Calculated properties

According to rev-vdW-DF2, orthorhombic Zr<sub>2</sub>HfN (100) (space group Cmc2<sub>1</sub>, #36) (slab thickness = 4.8 Å) has a density of states within about 0.2 eV of the Fermi level of 1.006 states/eV per atom.
At the r2SCAN+D3(BJ)-ATM level, tetragonal V<sub>2</sub>TiN (100) (space group P4/nmm, #129) (slab thickness = 9.0 Å) shows a density of states within about 0.2 eV of the Fermi level of 0.841 states/eV per atom.